monoclinic CaSbS2I [No. 12] by r²SCAN+rVV10 -> electrons per atom (filled shells, Sb 5s) 1.9, band centre from the valence band top (filled shells, Sb 5s) -8.03 eV, electrons per atom (filled shells, Sb 5p) 2.3, electrons per atom (filled shells, S 3p) 4.8, band centre from the valence band top (filled shells, S 3p) -2.38 eV, electrons per atom (filled shells, I 5p) 5.6
orthorhombic RbCuPuTe3 [No. 63] by r²SCAN+rVV10 -> mean electron mass 6.80 electron masses
monoclinic PdAg3Zn6 [No. 11] by r²SCAN -> plasma frequency 7.21 eV, rms Fermi velocity 10.8 ×10⁵ m/s, resistivity times mean free path 10.7 ×10⁻¹⁶ Ω m², lowest plasma frequency 6.32 eV, highest plasma frequency 7.66 eV, resistivity times mean free path along best axis 9.79 ×10⁻¹⁶ Ω m²
orthorhombic LaIr2P [No. 63] by r²SCAN -> elastic constant (C11) 252 GPa, elastic constant (C12) 113 GPa, elastic constant (C13) 146 GPa, elastic constant (C22) 310 GPa, elastic constant (C23) 139 GPa, elastic constant (C33) 268 GPa